Calculated properties

Task: estimate the LAK result for O on N's site in a stack of monoclinic HfO2(010) between TiN(001) electrodes with 7.5 more O per nm² (outermost electrode layer at interface 1, site coordinated by 5 Ti, 9.4×10¹³ cm⁻²) (remark: one site in one model; not checked against measurements).
Answer: defect formation energy for electrons exchanged with the electrode Fermi level, with respect to O2 and N2 molecules -2.95 eV

Q: What does LAK give for interstitial O in a stack of monoclinic ZrO2(010) between TiN(001) electrodes with 5.5 more O per nm² (8.1 Å from the electrode's outer plane at interface 1, in the monoclinic ZrO2, 9.2×10¹³ per cm²) (remark: one site in one model; a lone defect's would differ; only one void was searched; not checked against measurements)?
A: The formation energy at the metal gate Fermi level, chemical potential from O2 molecules is -0.77 eV.

Task: estimate the r²SCAN result for F_O in orthorhombic Hf0.5Zr0.5O2 between TiN(111) electrodes with 5.6 extra O per nm² (site coordinated to 2 Hf and 3 Ti, 2.0 Å from the electrode's surface plane at interface 1, 6.3×10¹³ cm⁻²) (remark: one site in one model; the defect moves or rebonds away from this site; not checked against measurements).
Answer: defect formation energy for electrons exchanged with the electrode Fermi level, with respect to F2 and O2 molecules 1.41 eV

Task: estimate the r²SCAN result for interstitial O in a stack of amorphous HfO2 between TaN(001) electrodes (3.3 Å inside the electrode from interface 1, 8.0×10¹³ per cm²) (remark: one site in one model; includes a wider rearrangement of the stack; not checked against measurements).
Answer: formation energy at the metal gate Fermi level, chemical potential from O2 molecules -1.03 eV

Q: What does GGA-PBEsol give for oxygen vacancy in Mo(110)/a-Al2O3/Mo(110) stack (site coordinated to 1 Al and 3 Mo, 1.1 Å from the electrode's surface plane at interface 1, 8.9×10¹³ cm⁻²) (remark: one site in one model; not checked against measurements)?
A: The formation energy at the metal gate Fermi level, chemical potential from O2 molecules is 3.98 eV, the energy to transfer this site's O into an inner interstitial site of the electrode (negative if energetically favourable) is 3.19 eV and the ΔE_seg of O from this site to the nearer interface (negative = favourable) is -0.23 eV.

Q: What does r²SCAN give for V_O in an W(110)/a-HfO2/W(110) stack with 6.2 extra O atoms per nm² (in a-HfO2, 5.7 Å from the outermost atomic plane of the electrode at interface 1, coordinated by 4 Hf, 8.8×10¹³ cm⁻²) (remark: one site in one model; includes another atom's leaving its site; includes a wider rearrangement of the stack; not checked against measurements)?
A: The formation energy at the metal gate Fermi level, chemical potential from O2 molecules is 5.02 eV, the energy to transfer this site's O into an inner interstitial site of the electrode (negative if energetically favourable) is 5.09 eV and the ΔE_seg of O from this site to the nearer interface (negative = favourable) is 1.01 eV.

Task: estimate the HSE result for La on Hf's site in a stack of amorphous HfO2 and amorphous SiO2 between TiN(001) electrodes with 1.7 more O per nm² (11.2 Å from the electrode's outer plane at interface 2 (with the amorphous SiO2) and 0.3 Å from the boundary between the oxides, in the amorphous HfO2, at a site bonded to 6 O, 8.6×10¹³ per cm²) (remark: one site in one model; includes a wider rearrangement of the stack; a hybrid's energy for a metal is a doubtful reference; not checked against measurements).
Answer: defect formation energy (DFE) at the electrode's EF, w.r.t. La(dhcp) and Hf(hcp) -1.59 eV

Task: estimate the HSE result for Cl on O's site in a stack of monoclinic HfO2(010) between Mo(110) electrodes with 5.6 more O per nm² (10.1 Å from the electrode's outer plane at interface 1, in the monoclinic HfO2, at a site bonded to 3 Hf, 9.4×10¹³ per cm²) (remark: one site in one model; not checked against measurements).
Answer: defect formation energy for electrons exchanged with the electrode Fermi level, with respect to Cl2 and O2 molecules 5.09 eV